Calculated properties

Compound & Symmetry & System & Functional & Result \\
\hline
GaSc$_2$Y$_3$N$_6$ & P3m1 & - & B3LYP & calculated widest gap near the Fermi level 1.760 eV; calculated gap between filled and empty levels 1.760 eV \\
LuYCl$_6$ & C2 & 2D slab, 2 layers thick & HSE06@PBE & ionization potential 9.3 eV \\
TiSiO$_4$(100) surface & Pmn2$_1$ & 4.2-Å-thick slab & DFT (PBE) & electron affinity 6.1 eV \\
Ge$_4$H & - & 2D slab, Cl substitution at the outermost H sites & revPBE+D3(BJ) & electron affinity 5.8 eV \\